First-principles data

Calculations on the (0001) surface of TiMo4 [R-3m] (4.5 Å film) with DFT (LDA) (remark: doubtful: it includes the strain energy of another functional's geometry) yield a surface energy per unit area of 3.4 J m⁻². Calculations on the (110) surface of Nb4PdTa5 [No. 123] (film 9.3 angstroms in thickness) with DFT-PBEsol yield a surface energy per unit area of 2.4 J m⁻². Calculations on the (10-10) surface of PdScY [No. 189] (film 18.3 angstroms in thickness) with LDA (VWN) (remark: doubtful: it includes the strain energy of another functional's geometry) yield a surface energy per unit area of 1.4 J m⁻². Calculations on the (010) surface of CdZn4S3Te2 [Imm2] (6.1 Å film) with DFT-HSE06 yield a surface energy per unit area of 0.4 J m⁻². Calculations on the (001) surface of In8Sn [No. 139] (film 5.0 angstroms in thickness) with DFT-r2SCAN yield a surface energy per unit area of 0.4 J m⁻². Calculations on the (010) surface of Pt6Ni5Si [Cmmm] (11.5 Å film) with r²SCAN+rVV10 yield a surface energy per unit area of 2.6 J m⁻². Calculations on the (10-10) surface of MgS3Sr2 [No. 164] (film 10.5 angstroms in thickness) with DFT (LDA) (remark: doubtful: it includes the strain energy of another functional's geometry) yield a surface energy per unit area of 1.1 J m⁻². With DFT-r2SCAN, we obtain for the (10-11) surface of In2Ti3 [No. 166] (film 3.9 angstroms in thickness) (remark: doubtful: it includes the strain energy of another functional's geometry) a surface energy per unit area of 1.4 J m⁻². Calculations on the (010) surface of CrMnO6Y2 [No. 14] (film 5.6 angstroms in thickness) with PET-OMat-S (machine-learned potential) (remark: not the ground state) yield a surface energy per unit area of 1.2 J m⁻². Calculations on the (11-20) surface of strontium hexafluorogermanate (SrGeF6) [No. 166] (film 3.6 angstroms in thickness) with optB88-vdW yield a surface energy per unit area of 0.5 J m⁻². With DFT (LDA), we obtain for the (100) surface of AuHfN [No. 59] (film 9.2 angstroms in thickness) (remark: doubtful: it includes the strain energy of another functional's geometry) a surface energy per unit area of 1.9 J m⁻². Calculations on the (0001) surface of Ca2Pd6Sn [P-3m1] (17.9 Å film) with DFT-PBEsol yield a surface energy per unit area of 1.1 J m⁻². Calculations on the (010) surface of Au4Cu5Zn [No. 12] (film 7.7 angstroms in thickness) with DFT-PBEsol yield a surface energy per unit area of 1.5 J m⁻². Calculations on the (100) surface of WTiO4 [P21212] (9.3 Å film) with MACE-MPA-0 (machine-learned potential) yield a surface energy per unit area of 1.1 J m⁻². With DFT-HSE06, we obtain for the (11-20) surface of F6LiPdRb [No. 149] (film 5.2 angstroms in thickness) a surface energy per unit area of 0.8 J m⁻². With DFT (LDA), we obtain for the (110) surface of Hf2NiTi [No. 123] (film 11.0 angstroms in thickness) (remark: doubtful: it includes the strain energy of another functional's geometry) a surface energy per unit area of 1.9 J m⁻². Calculations on the (100) surface of LaPdSb2 [No. 129] (film 9.0 angstroms in thickness) with optB88-vdW (remark: doubtful: it includes the strain energy of another functional's geometry) yield a surface energy per unit area of 0.9 J m⁻². With DFT-HSE06, we obtain for the (10-10) surface of Y3Ag2Al [P-3m1] (17.5 Å film) (remark: doubtful: it includes the strain energy of another functional's geometry) a surface energy per unit area of 1.1 J m⁻². With DFT-PBEsol, we obtain for the (110) surface of Pd3Sc2Y [No. 123] (film 4.7 angstroms in thickness) a surface energy per unit area of 1.2 J m⁻². With DFT-r2SCAN, we obtain for the (001) surface of ZrPdSb [Pnma] (11.9 Å film) a surface energy per unit area of 1.5 J m⁻². With PET-OMat-S (machine-learned potential), we obtain for the (100) surface of Mg3Ru [No. 139] (film 10.2 angstroms in thickness) (remark: doubtful: the cell's symmetry or starting geometry may have kept it from a lower structure) a surface energy per unit area of 1.0 J m⁻². With DFT (LDA), we obtain for the (110) surface of Ga2N3Sc [No. 36] (film 9.7 angstroms in thickness) (remark: doubtful: it includes the strain energy of another functional's geometry) a surface energy per unit area of 1.7 J m⁻². With r²SCAN+SOC, we obtain for the (100) surface of Au2Mg3Zn2 [No. 65] (film 10.1 angstroms in thickness) (remark: doubtful: it includes the strain energy of another functional's geometry) a surface energy per unit area of 1.1 J m⁻². With r²SCAN+rVV10, we obtain for the (110) surface of In3Zr5 [No. 69] (film 10.2 angstroms in thickness) (remark: doubtful: it includes the strain energy of another functional's geometry) a surface energy per unit area of 1.6 J m⁻². With rMS-RPBEl, we obtain for the (11-20) surface of AgAuSr [No. 187] (film 9.4 angstroms in thickness) (remark: doubtful: it includes the strain energy of another functional's geometry) a surface energy per unit area of 0.7 J m⁻². With MACE-MPA-0+D3(BJ) (machine-learned potential), we obtain for the (010) surface of AgCdGaTe3 [No. 8] (film 8.9 angstroms in thickness) a surface energy per unit area of 0.3 J m⁻². With WC, we obtain for the (001) surface of NiTa [No. 129] (film 11.5 angstroms in thickness) (remark: doubtful: it includes the strain energy of another functional's geometry) a surface energy per unit area of 3.8 J m⁻². Calculations on the (010) surface of La3Al4Ge2 [C2/m] (8.6 Å film) with DFT-HSE06 (remark: doubtful: it includes the strain energy of another functional's geometry) yield a surface energy per unit area of 1.2 J m⁻². With DFT-HSE06, we obtain for the (11-20) surface of AuC2Cr4Ga [No. 187] (film 5.7 angstroms in thickness) (remark: doubtful: it includes the strain energy of another functional's geometry) a surface energy per unit area of 0.7 J m⁻². Calculations on the (100) surface of CuGe2LaNi [No. 119] (film 4.2 angstroms in thickness) with DFT-PBEsol yield a surface energy per unit area of 1.4 J m⁻². Calculations on the (110) surface of Au8Mg2Pd [No. 12] (film 3.9 angstroms in thickness) with DFT-HSE06 (remark: doubtful: it includes the strain energy of another functional's geometry) yield a surface energy per unit area of 1.1 J m⁻². Calculations on the (010) surface of InPt5 [No. 65] (film 17.9 angstroms in thickness) with r²SCAN+D3(BJ)+SOC (remark: doubtful: it includes the strain energy of another functional's geometry) yield a surface energy per unit area of 2.5 J m⁻².